Computed values

Compound & Case & Functional & Remark & Result \\
\hline
amorphous In-Ga-Zn oxide (In:Ga:Zn = 2:1:2) & O atom (bonded to 3 In and 1 Zn; 3.55 Å from the defect) at an O vacancy (charge 0; the missing O was bonded to 3 In and 1 Zn; nearest metals In at 1.7 Å, Zn at 1.8 Å, In at 2.1 Å, In at 2.6 Å and Zn at 3.5 Å) & r2SCAN & not checked against measurements; a learned potential made the glass; with the core hole its sign may differ & initial-state chemical shift of the O 1s binding energy from its mean in the defect-free film -0.07 eV; O 1s binding energy shift in the initial-state approximation, relative to the same atom without the defect -0.16 eV \\
(0001)-oriented wurtzite AlN between shorted (111)-oriented niobium electrodes & 8 cation planes thick, bcc Nb strained to fit the film, abrupt single-domain model & r2SCAN+rVV10 & not checked against measurements; an electrode reconstructed & zero-field out-of-plane polarisation of the structure at the film centre, referenced to the layered hexagonal structure 135.7 μC/cm²; displacement field D in the middle of the film 136.2 μC/cm²; out-of-plane strain at the film centre with respect to bulk constrained to the same in-plane lattice 0.0 % \\
Al–O bond-breaking step in the wet etching of Al$_2$O$_3$ (modeled by the Al(OH)$_2$(H$_2$O)-OAl(OH)$_2$(H$_2$O) cluster) by aqueous HO$_2$⁻ with retention of the etchant's O–O bond & 3 further explicit waters, etchant at 1 mol/L, a path on which the metal first binds the new group & r2SCAN-D4/SMD//B3LYP-D4 & this method missed its lab check; includes the metal's uptake of water; the metal may hold too few waters; forms with a further bridge, which can be much lower, were left out & TS4 Gibbs energy ΔG referenced to the separate reactants at 25 °C (Al–O bond rupture) -24.9 kJ mol⁻¹; ΔG of the product complex vs. separated reactants (25 °C) -48.3 kJ mol⁻¹ \\
the reaction MoCl4(g) + 2 SiH3Cl(g) → MoSi2(s) + 6 HCl(g) & - & rev-vdW-DF2 & this method missed its lab check, putting depositions too far uphill & electronic energy of reaction 0.17 eV; Gibbs free energy change at 200 °C for gaseous reactants and products each at 1 bar -1.42 eV; Gibbs free energy change at 300 °C for gaseous reactants and products each at 1 bar -1.73 eV; Gibbs free energy change at 400 °C for gaseous reactants and products each at 1 bar -2.05 eV \\